| Formula | Space group | Theory | Remark | Highest optical phonon frequency at Γ [cm⁻¹] |
|---|---|---|---|---|
| Ta3VO8 (tantalum vanadium oxide) | Cm | r2SCAN+U | has imaginary modes; without LO-TO splitting | 891 |